Computed values

HSE predicts that Cu3BiS4 in No. 215 has a VRH Poisson's ratio of 0.336, a polycrystalline longitudinal sound velocity of 4.396 km/s, a transverse sound velocity vt of the polycrystalline aggregate of 2.184 km/s and a θD^el of 267.3 K.

r²SCAN gives Ca2AuAs in No. 225 a VRH Poisson's ratio of 0.252, a polycrystalline longitudinal sound velocity of 4.030 km/s, a transverse sound velocity vt of the polycrystalline aggregate of 2.319 km/s and a θD^el of 267.2 K.

LDA+U gives K2TiTeO6 in No. 225 a VRH Poisson's ratio of 0.217, a polycrystalline longitudinal sound velocity of 8.355 km/s, a transverse sound velocity vt of the polycrystalline aggregate of 5.020 km/s and a θD^el of 730.5 K.

PBEsol+D3(BJ) predicts that BaRaCaSeO6 in No. 216 has a VRH Poisson's ratio of 0.252, a polycrystalline longitudinal sound velocity of 5.688 km/s, a transverse sound velocity vt of the polycrystalline aggregate of 3.275 km/s and a θD^el of 454.1 K.

GGA-PBEsol gives Sc4N3 in No. 221 a VRH Poisson's ratio of 0.198, a polycrystalline longitudinal sound velocity of 9.212 km/s, a transverse sound velocity vt of the polycrystalline aggregate of 5.652 km/s and a θD^el of 795.2 K.

GGA-PBEsol predicts that W6RhNi in Pm-3 has a VRH Poisson's ratio of 0.325, a polycrystalline longitudinal sound velocity of 5.153 km/s, a transverse sound velocity vt of the polycrystalline aggregate of 2.622 km/s and a θD^el of 355.9 K.

GGA-PBEsol gives TiOs2Ge in No. 225 a VRH Poisson's ratio of 0.305, a polycrystalline longitudinal sound velocity of 5.477 km/s, a transverse sound velocity vt of the polycrystalline aggregate of 2.901 km/s and a θD^el of 400.1 K.

GGA-PBEsol gives Cd6Si2N in No. 225 a VRH Poisson's ratio of 0.438, a polycrystalline longitudinal sound velocity of 3.565 km/s, a transverse sound velocity vt of the polycrystalline aggregate of 1.184 km/s and a θD^el of 150.9 K.